Simulation summary

Pb<sub>4</sub>SSe<sub>2</sub>Te [P4mm] was studied in r2SCAN, where its lowest zone-center optical phonon frequency (negative if imaginary) equals -67.77 cm⁻¹.